DFT results

Q: What does RPBE ΔSCF on r²SCAN+rVV10 geometries give for a surface Al atom (bonded to 7 Al, and to Cl and W of the adsorbate; 0.3 Å above the adsorbate-free surface's top heavy atom) beside intact adsorbed WCl5 on clean Al(111) (coverage 0.91 × 10¹⁴ cm⁻²) (remark: its lab check passed, but had no case like this; may be in another magnetic state)?
A: The core-level Al 2p3/2 binding energy (from the Fermi level, calibrated to one measured line) is 73.02 eV and the core-level Al 2p3/2 binding-energy shift (relative to the substrate's own line) is 0.37 eV.

Q: What does HSE06 ΔSCF on r²SCAN+rVV10 geometries give for a surface Al atom (bonded to 3 O, and to O of the adsorbate; 0.1 Å below the adsorbate-free surface's top heavy atom) beside reacted acetic acid (split into C2H3O2 (on Al) and H (on O)) on bare a-Al₂O₃ (coverage 0.90 × 10¹⁴ cm⁻²) (remark: one small patch, and a learned potential made the glass; its calibration, in a metal, may not carry over; other products may be lower)?
A: The core-level Al 2p3/2 binding energy (from the vacuum level of the adsorbate-free surface, calibrated to one measured line) is 79.79 eV.

Q: What does r²SCAN ΔSCF on r²SCAN+rVV10 geometries give for an Al atom (in C4H10Al; bonded to 2 C, and to 2 O of the surface) of the adsorbed product of the step O-H* + AlEt3 → O-AlEt2* + C2H6 on amorphous Ta₂O₅ surface with OH at an areal density of 4.7 nm⁻² (coverage 0.79 × 10¹⁴ cm⁻²) (remark: its lab check passed, but had no case like this; one small patch, and a learned potential made the glass; the surface is metastable, as it has a lower form; its calibration, in a metal, may not carry over; the product may have lower forms)?
A: The core-level Al 2p3/2 binding energy (from the vacuum level of the adsorbate-free surface, calibrated to one measured line) is 77.03 eV.

Q: What does r²SCAN ΔSCF on r²SCAN+rVV10 geometries give for a surface Al atom (bonded to 3 N and F; 1.8 Å below the adsorbate-free surface's top heavy atom) beside intact adsorbed pyridine on AlN(0001), with three F for every four top Al atoms (coverage 1.00 per nm²) (remark: its lab check passed, but had no case like this; the slab has an unscreened polarization field; the slab's own field lowers the top's lines by roughly 0.55 eV against the substrate's; its calibration, in a metal, may not carry over; a bond of the surface opens)?
A: The core-level Al 2p3/2 binding energy (from the vacuum level of the adsorbate-free surface, calibrated to one measured line) is 80.81 eV.

Task: estimate the r²SCAN ΔSCF on r²SCAN+rVV10 geometries result for an Al atom (in CH4AlO; bonded to O and C, and to 2 O of the surface) of the adsorbed product of the step O-AlMe2* + H2O → O-AlMe(OH)* + CH4 (earlier: AlMe3 monomer binds at O-H and loses Me as CH4) on hydroxylated hexagonal La2O3(0001), with 10.0 OH per nm² (coverage 0.83 per nm²) (remark: its lab check passed, but had no case like this; one of several forms of this termination; the surface is metastable, as it has a lower form; its calibration, in a metal, may not carry over; the product may have lower forms; a little less sure, as it converged slowly).
Answer: core-level Al 2p3/2 binding energy (from the vacuum level of the adsorbate-free surface, calibrated to one measured line) 77.00 eV

Task: estimate the r²SCAN ΔSCF on r²SCAN+rVV10 geometries result for an Al atom (bonded to 3 Cl, and to 2 N of the surface) of intact adsorbed AlCl3 on β-Si3N4(10-10) with 4.5 NH2 and 4.5 NH per nm² (coverage 0.76 per nm²) (remark: its lab check passed, but had no case like this; its calibration, in a metal, may not carry over).
Answer: core-level Al 2p3/2 binding energy (from the vacuum level of the adsorbate-free surface, calibrated to one measured line) 78.81 eV